Simulation summary

At the BLYP level, cubic Cs₂AgSbCl₆ (strained +3.6% in shear between [110] and [001]) (remark: doubtful) shows a hole effective mass m_h* harmonically averaged over directions of 0.493 m0. According to GGA-PBEsol, trigonal CdZnSSe in P3m1 has a unit-cell parameter a of 4.015 angstrom, a c lattice constant of 6.729 angstrom, a ρ_calc of 5.105 g/cm³, a mean nearest-neighbour distance of 2.441 angstrom, a smallest first-neighbour distance of cadmium of 2.511 angstrom and a longest Cd–neighbour distance in the first coordination sphere of 2.578 angstrom. At the GGA-PBE level, AlAs in F-43m (on the lattice of AlP) shows a calculated bandgap energy of 1.3 eV. When unstrained AlAs (zincblende, F-43m) is measured, the band gap is 2.15 eV (300 K, indirect). At the HSE level, trigonal InGaAlN₃ in P3m1 shows a calculated bandgap energy of 2.0 eV. According to SCAN, CrAl5 in P6322 (+1.5% biaxial strain in the (0001) plane) has an electronic density of states near the Fermi level (within about 0.4 eV) of 0.314 states/eV per atom. At the GGA-PBEsol level, rhombohedral CuBiC₂O₆ in R3̄ shows a conduction-band effective mass of 1.51 m0. According to vdW-DF, rhombohedral Al₄C₃ in R3̄m (+3% isotropic strain within the (0001) plane) has a ΔE vs. the undeformed cell of 25.08 meV atom⁻¹ and a ⟨σ_∥⟩ (tension positive) of 10.46 GPa. At the LDA level, trigonal TiPtSe₂Te₂ in P3̄m1 shows an electronic density of states near the Fermi level (within about 0.2 eV) of 0.670 states/eV per atom, a spin polarisation near the Fermi level of 17.93 % and a maximum site-projected spin moment of 0.121 μB. According to GGA-PBEsol, BaCaTi2O6 in Pmm2 has a conduction-band effective mass of 0.67 m0. At the GGA-PBE level, monoclinic Ni₂TeCS₂ in P2₁ shows an electronic density of states near the Fermi level (within about 0.4 eV) of 0.554 states/eV per atom. At the PBE+U level, La2FeCoO6 in P21/c shows a unit-cell parameter a of 5.544 angstrom, a b lattice parameter of 5.587 angstrom, a c lattice constant of 9.643 angstrom and a conventional unit-cell parameter β of 124.6 degrees. According to PET-OMAD-S (machine-learned potential), LiGaSe2 in R3m (+3.6% shear strain between [1-100] and [0001]) has a ΔE vs. the undeformed cell of 0.944 meV atom⁻¹ and a shear component of the stress tensor of 0.334 GPa. According to WC, a nanosheet of GeSe (uniaxial strain of +2.4% parallel to the shortest primitive vector) has a valence band maximum below the vacuum level of 4.5 eV. According to PET-OMAD-S (machine-learned potential), orthorhombic ordered Hf₀.₇₅Zr₀.₂₅O₂ in Amm2 (-0.75% isotropic strain within the (010) plane) has a ΔE vs. the undeformed cell of 1.111 meV atom⁻¹ and a ⟨σ_∥⟩ (tension positive) of -2.245 GPa. At the SevenNet-l3i5 (machine-learned potential) level, hexagonal TaAsI in P6̄m2 (remark: doubtful: it includes the strain energy of another functional's geometry) shows an E_form of -0.1 eV/atom. At the rev-vdW-DF2 level, trigonal ordered Hf₀.₅Ti₀.₅S₂ in P3m1 shows a hole effective mass m_h* harmonically averaged over directions of 0.294 m0.